Task: estimate the r²SCAN + defect scattering theory result for interstitial N next to a vacancy of Al in Pd2Al3 (P-3m1) (vacancy on the 2d Al site, in a hole beside the vacant site) (remark: not checked against measurements; another form may be the real one; only metastable, as the same atoms are lower as a pair; another form has nearly the same energy).
Answer: residual resistivity in the dilute limit (averaged over directions) 36.9 μΩ cm per at.%, residual resistivity in the dilute limit (along a) 29.6 μΩ cm per at.% and residual resistivity in the dilute limit (along c) 51.7 μΩ cm per at.%